Simulation summary

rev-vdW-DF2 run on SiAs2CSe5 (P3m1) (remark: doubtful) finished: DOS within ~0.2 eV of E_F = 0.254 states/eV per atom
r2SCAN run on CoCu (P-6m2) finished: DOS within ~0.2 eV of E_F = 0.516 states/eV per atom, ⟨v_F⟩ = 5.323 10⁵ m/s, spin polarization near E_F = -44.69 %, largest local magnetic moment (spin contribution) = 1.885 μB
vdW-DF-C09 run on LuLaTe₆, isolated sheet, strained -0.75% along both in-plane axes (remark: doubtful) finished: DOS within ~0.2 eV of E_F = 0.250 states/eV per atom
PBE run on IrNi₃ (R3̄m, #166) finished: DOS within ~0.2 eV of E_F = 1.783 states/eV per atom, ⟨v_F⟩ = 2.312 10⁵ m/s, spin polarization near E_F = -41.69 %, largest local magnetic moment (spin contribution) = 0.671 μB